First-principles data

We ran PBE0-D3(BJ) on r2SCAN+rVV10 geometries on the reaction La-O + HBr → La-Br + H-O of one molecule with one La-O bond in vitreous LaAlO3 (one 2.45 Å bond, chosen for its low-lying saddle point, between the attacked La (bonded to 7 O) and the leaving O (bonded to 1 Al and 2 La, at 96° and 122° to the bond)) (remark: a learned potential made the glass; the molecule falls apart with no barrier; the attacked bond doesn't fully break) and found that its computed gap of the cell at Γ (in the product) is 5.94 eV.
When the reaction P-O + HBr → P-Br + H-O of one molecule with one P-O bond in phosphosilicate glass with one P to eight Si (modelled as Si32P4O74) (at one 1.56 Å bond picked as typical, with the attacked P bonded to 4 O, and the leaving O to 1 P and 1 Si at an angle of 127° to the bond) is calculated with PBE0-D3(BJ) on r2SCAN+rVV10 geometries (remark: the glass is a bond-switching model), the computed gap of the cell at Γ (before the molecule comes) is 7.93 eV, the computed gap of the cell at Γ (with the molecule beside it, before it reacts) is 6.91 eV and the computed gap of the cell at Γ (in the product) is 7.30 eV.
We ran r2SCAN+rVV10 on the reaction Ga-O + H2 → Ga-H + H-O of one molecule with one Ga-O bond in vitreous Ga2O3 (for one representative 1.92 Å Ga–O bond, attacked Ga coordinated by 5 O, leaving O by 3 Ga, at 113° and 115° to the breaking bond) (remark: a learned potential made the glass; reducing the cations instead may be far more favourable) and found that its computed gap of the cell at Γ (in the product) is 2.54 eV.
We ran PBE0-D3(BJ) on r2SCAN+rVV10 geometries on the reaction Si-N + HBr → Si-Br + H-N of one molecule with one Si-N bond in vitreous Si4O5N2 (one site chosen for a low TS energy: bond length 1.75 Å, Si under attack bound to 2 O and 2 N, departing N bound to 3 Si at 115° and 129° from the bond) (remark: a learned potential made the glass) and found that its computed gap of the cell at Γ (before the molecule comes) is 6.73 eV and its computed gap of the cell at Γ (with the molecule beside it, before it reacts) is 6.73 eV.
When the reaction Si-O + CH3OH → Si-OCH3 + H-O of one molecule with one Si-O bond in Si30C10O55H30 model of organosilicate glass (SiCOH) with a methyl-to-silicon ratio of 1:3 (one bond chosen as representative, 1.6 Å long, coordination 4 O at the attacked Si and 2 Si at the leaving O, angle at that O 147°) is calculated with PBE0-D3(BJ) on r2SCAN+rVV10 geometries (remark: the glass is a bond-switching model; leaves out any barrier to the bond's final parting), the computed gap of the cell at Γ (at the transition state) is 7.79 eV.
We ran PBE0-D3(BJ) on r2SCAN+rVV10 geometries on the reaction As-Se + HF → As-F + H-Se of one molecule with one As-Se bond in vitreous As2Se3 (scission of one 2.43 Å bond chosen for its low-energy product, with 3 Se around the attacked arsenic and 2 As subtending 88° at the leaving selenium) (remark: a learned potential made the glass; the highest of 3 saddles) and found that its computed gap of the cell at Γ (at the transition state) is 2.14 eV.
When the reaction Al-O + H2 → Al-H + H-O of one molecule with one Al-O bond in vitreous Al2SiO5 (for one representative 1.76 Å Al–O bond, attacked Al coordinated by 4 O, leaving O by 3 Al, at 114° and 128° to the breaking bond) is calculated with PBE0-D3(BJ) on r2SCAN+rVV10 geometries (remark: a learned potential made the glass), the computed gap of the cell at Γ (before the molecule comes) is 6.62 eV and the computed gap of the cell at Γ (with the molecule beside it, before it reacts) is 6.67 eV.